a Cmc21 Bi2GeO5 (100)/I41/amd TiO2 (112) stack was studied in r2SCAN+rVV10, where its work of separation equals 1.31 J/m², its shortest distance across equals 2.08 Å and its interface dipole equals -0.800 eV.

Within r2SCAN+rVV10, a P63/mmc C (0001)/R-3m Bi (0001) stack is found to have a work of separation of 0.273 J/m², a shortest distance across of 3.52 Å and a contact potential of 0.394 eV.

a Fm-3m CaF2 (110)/P42/mnm SnO2 (110) stack, fit 2 was studied in r2SCAN+rVV10, where its work of separation equals 1.06 J/m², its shortest distance across equals 2.02 Å and its interface dipole equals -2.14 eV.

GeSi7N16 [R-3] was studied in r2SCAN, where its bulk modulus equals 342 GPa.

a film of Fm-3m CaS (100) on Pnma LaAsTe (001) was studied in r2SCAN+rVV10 with HSE06 band edges, where its valence offset (film less substrate) equals -2.02 eV and its conduction offset (film less substrate) equals 0.920 eV.

Within r2SCAN+rVV10, a P3221 SiO2 (10-11)/Aea2 Si2CN4 (100) stack, fit 2 is found to have a work of separation of 2.49 J/m², a shortest distance across of 1.61 Å and an interface dipole of -0.424 eV.

a Fm-3m LiCl (100)/Fm-3m LiI (110) stack was studied in r2SCAN+rVV10, where its work of separation equals 0.225 J/m², its shortest distance across equals 2.50 Å and its interface dipole equals -0.868 eV.

the AlGaSb2 (110)–TiGe2 interface was studied in r2SCAN with HSE06 band edges (remark: this method failed a lab check: a barrier's change between two contacts on one III–V crystal; this method failed a lab check: a barrier's change between two nitrides or other such compounds on Si or Ge), where its electron barrier equals 0.414 eV and its hole barrier equals 0.434 eV.

the Ga2AsSb (110)–WSi2 interface was studied in r2SCAN, where its interface energy equals 1.76 J/m².

Ta3CoB5 [Amm2] was studied in r2SCAN, where its formation energy equals -0.63 eV per atom.

Pmc21 AlInN2(010) [wurtzite (10-10)] on P63/mmc MoS2(0001) was studied in r2SCAN+rVV10, where its work of separation equals 0.701 J/m², its shortest distance across equals 2.76 Å and its interface dipole equals 0.192 eV.

Within r2SCAN, Sn2CuSc6 [P-62m, #189] (partner: sapphire(0001)) is found to have a work of adhesion to sapphire(0001) by r2SCAN of 2.75 J/m².